tetragonal CaCd2Cu9 in P4/mbm, no. 127, r2SCAN structure; HSE; Sharvin conductance per unit area through the (001) plane 0.613 ×10¹⁵ S/m²; Sharvin conductance per unit area through the (100) plane 0.708 ×10¹⁵ S/m²; Sharvin conductance per unit area through the (110) plane 0.691 ×10¹⁵ S/m²; Sharvin conductance per unit area through the (101) plane 0.645 ×10¹⁵ S/m²; Sharvin conductance per unit area through the (111) plane 0.670 ×10¹⁵ S/m²
tetragonal Pt2Si2Y in I4/mmm, no. 139; RPBE (remark: not checked against measurements; the lattice has imaginary phonons at 295 K in one or more functionals); Sharvin conductance per unit area through the (001) plane 0.726 ×10¹⁵ S/m²; Sharvin conductance per unit area through the (100) plane 0.603 ×10¹⁵ S/m²; Sharvin conductance per unit area through the (110) plane 0.593 ×10¹⁵ S/m²; Sharvin conductance per unit area through the (101) plane 0.640 ×10¹⁵ S/m²; Sharvin conductance per unit area through the (111) plane 0.614 ×10¹⁵ S/m²; mean ballistic G/A, averaged over all planes 0.658 ×10¹⁵ S/m²